{"formula": "Bi2O(SeO4)2", "sg": "C2/m", "case": "(20-3) surface", "xc": "r2SCAN", "surface energy σ [J/m²]": 0.3}
{"formula": "Co4GeMn3 (0 0 1)", "sg": "#139", "xc": "r2SCAN", "surface energy σ [J/m²]": 2.0}
{"formula": "Ag2BiGaO12Te2Zn2 (2 1 1)", "sg": "#142", "xc": "r2SCAN", "remark": "may be polar", "surface energy σ [J/m²]": 1.1}
{"formula": "As3Cd2Sb (1 1 0)", "sg": "#5", "xc": "r2SCAN+rVV10", "surface energy σ [J/m²]": 0.6}
{"formula": "bismuth antimonide (01-12)", "sg": "#160", "xc": "r2SCAN+rVV10", "surface energy σ [J/m²]": 0.4}
{"formula": "BBe2Sr (0 1 0)", "sg": "#12", "xc": "r2SCAN+rVV10", "remark": "perhaps lowered by a distortion", "surface energy σ [J/m²]": 0.7}
{"formula": "HgSSn (1 0 -1)", "sg": "#11", "xc": "r2SCAN+rVV10", "surface energy σ [J/m²]": 0.2}
{"formula": "P2SnTeZn2 (1 0 1)", "sg": "#119", "xc": "r2SCAN+rVV10", "surface energy σ [J/m²]": 0.8}
{"formula": "B6O12Te (0 0 1)", "sg": "#58", "xc": "r2SCAN", "remark": "may be polar", "surface energy σ [J/m²]": 1.0}
{"formula": "CNNb2 (10-14)", "sg": "#194", "xc": "r2SCAN", "surface energy σ [J/m²]": 2.2}
{"formula": "Ga2Rh3Zn (1 1 1)", "sg": "#123", "xc": "r2SCAN", "surface energy σ [J/m²]": 2.0}
{"formula": "TiRu4BeSi2", "sg": "I41/amd", "case": "(102) surface", "xc": "r2SCAN", "surface energy σ [J/m²]": 2.5}
{"formula": "CaNd3Sc4Te8 (01-12)", "sg": "#166", "xc": "r2SCAN", "surface energy σ [J/m²]": 0.4}
{"formula": "BaNb2O8Ra2 (0 0 1)", "sg": "#15", "xc": "r2SCAN", "surface energy σ [J/m²]": 0.6}
{"formula": "MgS5Zn4 (3 1 2)", "sg": "#82", "xc": "r2SCAN", "surface energy σ [J/m²]": 0.6}
{"formula": "Ga4O12Zr3 (3 1 0)", "sg": "#125", "xc": "r2SCAN", "surface energy σ [J/m²]": 1.3}